Simulation summary

Q: What does PBEsol give for Y2SnSe (R-3m)?
A: The ΔH_f is -1.31 eV/atom.

Q: What does r²SCAN give for SrSc2TiO6 (P-3m1) (on the lattice of SrSc2HfO6)?
A: The average nearest-neighbor distance ⟨d_NN⟩ is 2.091 Å and the mean distance between the titanium site and the 8 closest atoms is 2.169 Å.

Q: What does LDA give for 2H-CrS2 (P6_3/mmc) (+3.6% shear strain between [11-20] and [0001]) (remark: without LO-TO splitting)?
A: The maximum zone-center phonon frequency (no LO-TO splitting) is 533 cm-1.

Task: estimate the r²SCAN result for Zr2SiGe (Pmn2_1).
Answer: ΔH_f -0.92 eV/atom

Task: estimate the rigid-ion Morse (force field) result for Ba6GeO8 (Fm-3m).
Answer: V/N 20.2 Å3/atom

Task: estimate the LDA result for Cs2OsZnC6N6 (Fm-3m).
Answer: hole conductivity effective mass (directional harmonic mean) 1.444 m_e

Q: What does HSE06 give for CdCuTeF (P4/nmm)?
A: The calculated E_g is 0.00 eV.

Q: What does HSE06 give for YCuAl (C2/m)?
A: The average DOS within approximately ±0.2 eV of the Fermi level is 0.473 states/eV per atom.

Task: estimate the HSE06 result for LaAgCdSb2 (P3m1) (+4.5% shear strain between [11-20] and [1-100]).
Answer: average nearest-neighbor distance ⟨d_NN⟩ 2.917 Å, shortest bond length from La to its first coordination sphere 3.200 Å and first-shell La bond distance (max.) 4.071 Å

Task: estimate the SCAN result for RbOsF6 (R-3m).
Answer: highest spin magnetic moment among all atomic sites 2.172 μ_B

Task: estimate the WC result for BaCaLi2P2 (P-3m1).
Answer: electron band mass 0.46 m_e

Q: What does PBEsol give for Fe3Ge (Pm-3m) (-1% uniaxial strain along [111])?
A: The lowest optical phonon frequency at Γ (imaginary shown as negative) is 174.7 cm-1.

Task: estimate the HSE06+D3(BJ) result for Au4S4IBr3 (P1).
Answer: calculated E_g 0.93 eV

Q: What does LDA give for MgAl2O4 spinel (Fd-3m)?
A: The calculated E_g^dir is 5.342 eV.

Task: estimate the rVV10 result for SnSe (Fmm2) (at 3 GPa).
Answer: average DOS within approximately ±0.2 eV of the Fermi level 0.175 states/eV per atom and average band velocity magnitude at E_F 4.907 10⁵ m/s

Q: What does PBEsol give for In3PO7 (R3m)?
A: The electron band mass is 0.28 m_e.